First-principles data

PBE gives tantalum incorporated on the tungsten sublattice in hexagonal WMoTe₄ (space group P-6m2) (doped at 1 in 4, biaxially strained by -1.6% in the (0001) plane) (remark: doubtful: it includes the strain energy of another functional's geometry) a substitution energy of -0.76 eV.

GFN1-xTB (tight binding) gives P substituting for Si (site 5 of 5) in CSi5 (space group P-6m2) (1 in 30) (remark: doubtful: this method may have relaxed the cell to another structure than the given one) a density of states within about 0.4 eV of the Fermi level of 0.168 states/eV per atom.